mBJ gives Sc<sub>2</sub>Se<sub>2</sub>Te (Immm) (+1% (001) biaxial strain, out-of-plane dimension fixed) a mean electron mass of 0.85 electron masses.
DFT-LDA predicts that CaPbTl2Se2Cl2 (R3m) has a mean electron mass of 0.52 electron masses.
DFT (PBEsol) gives BaSr3Zr4O12 (P-42m) a mean electron mass of 0.68 electron masses.
rSCAN predicts that KSnAs (potassium tin arsenide) (P6<sub>3</sub>mc) has a mean electron mass of 0.11 electron masses.